Calculated properties

## SrBa$_2$Li$_3$P$_3$ (R32)
TPSS results
remark: doubtful: it includes the strain energy of another functional's geometry
mixing enthalpy with respect to P$\bar{6}$m2 LiSrP and P$\bar{6}$m2 LiBaP: 6.817 meV/atom